DFT results

Formula	Space group	Functional	Formation enthalpy [eV per atom]
SrCaSiO₄	P2₁/c	r2SCAN meta-GGA	-3.30
Tl₂HfCl₆	Fm3̄m	r2SCAN meta-GGA	-1.79
RbKMnF₆	F4̄3m	r2SCAN+U	-2.89
Rb₂(OH)Cl	P2₁/m	r2SCAN+rVV10	-1.77